| formula | symmetry | theory | DOS(EF) [per eV per atom] |
|---|---|---|---|
| PdPtTiZn | I-4m2, no. 119 | DFT (r2SCAN) | 0.20 |
| CaIrP | Pmc21 | DFT (r2SCAN) | 0.51 |
| CoO6RhTe | P-31c, no. 163 | r2SCAN+U | 0.43 |
| Mn2FeAl | Imm2 | DFT (r2SCAN) | 0.42 |
| O6Ra2SbTl | Fm-3m, no. 225 | DFT (r2SCAN) | 0.016 |
| NZnZr3 | Cmcm, no. 63 | DFT (r2SCAN) | 0.67 |
| Al5AuPtSr | Imm2, no. 44 | DFT (r2SCAN) | 0.24 |
| AgScZn14 | Amm2, no. 38 | DFT (r2SCAN) | 0.30 |
| MoPt12Zn3 | P4/mmm | DFT (r2SCAN) | 0.81 |
| Ni5PdPt6 | Immm | DFT (r2SCAN) | 0.97 |
| AlGe3Pd4Y2 | P-4m2, no. 115 | DFT (r2SCAN) | 0.50 |
| Ag4BaGa2 | Cmmm, no. 65 | DFT (r2SCAN) | 0.37 |
| Pd2SiSnSr | P4/nmm, no. 129 | DFT (r2SCAN) | 0.47 |
| Ni2RhTi | P4/mmm, no. 123 | DFT (r2SCAN) | 0.46 |
| In3ScZr5 | P63/mcm, no. 193 | DFT (r2SCAN) | 0.82 |
| Bi5Sr3 | Fdd2, no. 43 | r2SCAN+rVV10 | 0.50 |